First-principles data

1. AlB2-type yttrium diboride (P6/mmm, no. 191): optB88-vdW DOS near E_F (about ±0.2 eV) 0.317 states/eV per atom, Fermi-surface average of v_F 6.065 10⁵ m/s
2. ordered In₀.₆Al₀.₄P₀.₄As₀.₆ (Cm, no. 8), neutral aluminum-site vacancy (site 2 of 2), 30-atom supercell, elemental reference states: r2SCAN+D4 (remark: doubtful: it includes the strain energy of another functional's geometry) formation energy 4.7 eV
3. Al4TeSe2S (P3m1), Si substituting for Al (site 4 of 4), under +0.75% of biaxial strain in the (0001) plane (on the ordered crystal's own axes), 1 in 16: PBE+D3(BJ) (remark: doubtful) net spin magnetic moment per cell 0.334 μB, maximum spin magnetic moment on a single atom 0.033 μB
4. MoNb₂S₁₀W₂, selenium atom occupying a sulfur lattice site (site 4 of 5) in a sheet, 1 of 20 replaced: LDA (remark: doubtful: it includes the strain energy of another functional's geometry) substitutional energy 0.8 eV
5. (100) rutile vanadium dioxide surface, thickness t = 6.8 Å: LDA avg. NN distance r_NN 1.787 Å, film thickness (nucleus to nucleus) 6.444 Å
6. (100) AlGaInN₃ surface (C2/m, no. 12), thickness t = 7.5 Å: LDA (remark: doubtful: the gap is so narrow that the bands may be crossed or inverted) calculated band gap 0.1 eV
7. W2SeTe3 (P3m1), Bi substituting for Te (site 3 of 3), 1 in 12: PBE calculated max. energy gap near E_F 0.526 eV, calculated gap between the highest occupied and lowest unoccupied levels 0.000 eV
8. Ta2AsP (Imm2): PBE ΔH_f -0.7 eV/atom